Computed values

gas-phase reaction BiCl2(NH2) → BiCl2 + NH2 by a collision-limit estimate on r2SCAN-D4//PBE0-D3(BJ) (remark: not checked against measurements) => upper bound on log10(k∞/s⁻¹) at 200 °C -7.0, upper bound on log10(k∞/s⁻¹) at 300 °C -2.7, upper bound on log10(k∞/s⁻¹) at 400 °C 0.3
the gas-phase reaction ReCp(C2Me2)(CO)2 → ReCp(C2Me2)(CO) + CO, C2Me2: 2-butyne by a collision-limit estimate on ωB97M-V//PBE0-D3(BJ) (remark: not checked against measurements) => upper bound on log10(k∞/s⁻¹) at 200 °C 4.7, upper bound on log10(k∞/s⁻¹) at 300 °C 7.1, upper bound on log10(k∞/s⁻¹) at 400 °C 8.8
the gas-phase reaction Si(CF3)(NMe2)3 → Si(NMe2)3 + CF3 by a collision-limit estimate on ωB97M-V//PBE0-D3(BJ) (remark: not checked against measurements) => upper bound on log10(k∞/s⁻¹) at 200 °C -24.9, upper bound on log10(k∞/s⁻¹) at 300 °C -17.1, upper bound on log10(k∞/s⁻¹) at 400 °C -11.7
gas-phase reaction NbF4(SH) → NbF4 + SH by a collision-limit estimate on PBE0-D3(BJ) (remark: not checked against measurements) => upper bound on log10(k∞/s⁻¹) at 200 °C -11.8, upper bound on log10(k∞/s⁻¹) at 300 °C -6.6, upper bound on log10(k∞/s⁻¹) at 400 °C -3.0